Simulation summary

HSE06+rVV10 on r2SCAN+rVV10 geometries predicts that a single Ga atom on free-standing graphene with a mono-H-terminated divacancy (4 rim atoms, one H each) (remark: the same calculation in r2SCAN+rVV10 missed its lab check) has a binding strength at the deepest site, measured from the isolated atom (positive if bound) of 1.22 eV, an energy at the penetration transition state, referenced to the free atom of 0.86 eV, a most favorable site energy, adatom on the perfect sheet as reference of -0.23 eV and an E_TS for penetration vs. adatom on the pristine sheet of 1.86 eV.
r2SCAN+rVV10 predicts that single Ti atom on free-standing ML 1H-WS2 with a pair of nearest-neighbour vacant S columns (remark: this method missed its lab check) has a binding strength at the deepest site, measured from the isolated atom (positive if bound) of 5.11 eV, an energy at the penetration transition state, referenced to the free atom of -2.27 eV, a lowest-energy-site energy with respect to bulk titanium of -0.23 eV, an energy at the through-sheet saddle point with respect to bulk titanium of 2.61 eV, a most favorable site energy, adatom on the perfect sheet as reference of -3.23 eV and an E_TS for penetration vs. adatom on the pristine sheet of -0.39 eV.
HSE06+rVV10 on r2SCAN+rVV10 geometries gives lone Li atom on a substrate-free pristine hexagonal bilayer SiO2 membrane (remark: the same calculation in r2SCAN+rVV10 missed its lab check) a binding strength at the deepest site, measured from the isolated atom (positive if bound) of 0.23 eV and an energy at the penetration transition state, referenced to the free atom of 0.27 eV.
r2SCAN+rVV10 predicts that an isolated H atom on suspended pristine monolayer h-BN (remark: barely checked against measurements) has an energy released on binding the free atom at its most stable site of 0.07 eV and an energy relative to ½ H2 (at its deepest site) of 2.26 eV.
HSE06+rVV10 on r2SCAN+rVV10 geometries predicts that lone gold atom on a free-standing one-layer 1T-TiS2 membrane with one missing S atom in the top face (remark: the same calculation in r2SCAN+rVV10 missed its lab check) has a binding strength at the deepest site, measured from the isolated atom (positive if bound) of 3.00 eV, an energy at the penetration transition state, referenced to the free atom of -0.57 eV, a most favorable site energy, adatom on the perfect sheet as reference of -1.52 eV and an E_TS for penetration vs. adatom on the pristine sheet of 0.92 eV.
r2SCAN+rVV10 gives lone gold atom on a free-standing one-layer 1T-HfSe2 membrane with one missing Se atom in the top face (remark: this method missed its lab check) a binding strength at the deepest site, measured from the isolated atom (positive if bound) of 4.80 eV, an energy at the penetration transition state, referenced to the free atom of -0.92 eV, a lowest-energy-site energy with respect to bulk gold of -0.99 eV, an energy at the through-sheet saddle point with respect to bulk gold of 2.89 eV, a most favorable site energy, adatom on the perfect sheet as reference of -3.37 eV and an E_TS for penetration vs. adatom on the pristine sheet of 0.51 eV.
RPBE on rescaled r2SCAN geometries gives the Al-F pair (Al on Mo's site and F off-centre on a vacant Mo site) in Mo (Im-3m) (108-site supercell, 3.77 Å apart, on lattice sites 4.46 Å apart, sharing 2 host neighbours, F beside 5 Mo) (remark: the same calculation in r2SCAN missed its lab check on indium's pairs in Cu and Ag; may include binding to the vacancy beside F; may not be converged with the k-mesh) a binding energy E_b (positive values indicate an attractive interaction) of -0.006 eV.
r2SCAN+rVV10 gives single W atom on free-standing graphene with a C monovacancy whose 3 edge atoms are substituted by N (remark: this method missed its lab check; a lower state that displaces an atom of the sheet isn't counted) a binding strength at the deepest site, measured from the isolated atom (positive if bound) of 5.88 eV, a lowest-energy-site energy with respect to bulk tungsten of 2.47 eV and a most favorable site energy, adatom on the perfect sheet as reference of -5.29 eV.